DFT results

Compound; Symmetry; System; Functional; Remark; Result
(210)-oriented B27 FeB surface; -; slab: large; RPBE; -; "adsorption energy of COOH calculated with the RPBE functional -0.63 eV; adsorption energy of HCOO calculated with the RPBE functional -1.10 eV; E_ads(COOH) − E_ads(HCOO) (RPBE) 0.47 eV"
Ni-Ag-Bi compound Ni4AgBi5; Cmcm; (100) face, slab: large; RPBE; relaxed again to a volume 8% larger than its try's; "adsorption energy of COOH calculated with the RPBE functional -0.39 eV; adsorption energy of HCOO calculated with the RPBE functional -0.93 eV; E_ads(COOH) − E_ads(HCOO) (RPBE) 0.55 eV"
Fe2Si (iron silicide); P-3m1; (0001) face, slab: large; RPBE; -; "adsorption energy of COOH calculated with the RPBE functional -0.77 eV; adsorption energy of HCOO calculated with the RPBE functional -1.91 eV; E_ads(COOH) − E_ads(HCOO) (RPBE) 1.140 eV"
CrFe3As4 (chromium iron arsenide); P-42m; (001) face, slab: large; RPBE; -; "adsorption energy of COOH calculated with the RPBE functional 0.32 eV; adsorption energy of HCOO calculated with the RPBE functional 0.27 eV; E_ads(COOH) − E_ads(HCOO) (RPBE) 0.05 eV"
Fe4GeAs3Te4; P1; (100) surface, slab: large; RPBE; -; "adsorption energy of COOH calculated with the RPBE functional 0.18 eV; adsorption energy of HCOO calculated with the RPBE functional -0.23 eV; E_ads(COOH) − E_ads(HCOO) (RPBE) 0.41 eV"
Ta-Re-Au compound Ta2ReAu; P4/nmm; (001) face, slab: large; RPBE; -; "adsorption energy of COOH calculated with the RPBE functional -0.05 eV; adsorption energy of HCOO calculated with the RPBE functional -0.47 eV; E_ads(COOH) − E_ads(HCOO) (RPBE) 0.42 eV"
Ni5Zn4Si2 (nickel zinc silicide); Immm; slab: large; RPBE; -; adsorption energy of COOH calculated with the RPBE functional -0.72 eV